When TiZrMg$_{2}$O$_{6}$ in Amm2, orthorhombic is calculated with DFT-PBE, the crystallographic density D$_{x}$ is 3.390 g/cc, the mean NN distance is 1.930 Å, the lattice parameter along the a axis is 3.800 Å, the unit cell dimension b is 7.633 Å, the unit-cell parameter c is 9.581 Å and the average of the 8 shortest interatomic distances from the Mg site is 2.537 Å.